Formula & Space group & System & Functional & Valence band maximum below the vacuum level [eV] \\
\hline
orthorhombic Mg$_{2}$HgZn$_{2}$Te$_{5}$(100) slab & Imm2 & 4.4 Å film & r2SCAN & 5.72 \\